{"compound": "CsRb(NH2)2", "space_group": "No. 6", "method": "r²SCAN+rVV10", "electron effective mass [mₑ]": 0.41}
{"compound": "cerium nickel bismuth hydride (CeNiBiH2)", "space_group": "No. 194", "method": "r2SCAN meta-GGA", "abs(m_spin) on Ce (SOC) [μB]": 0.97}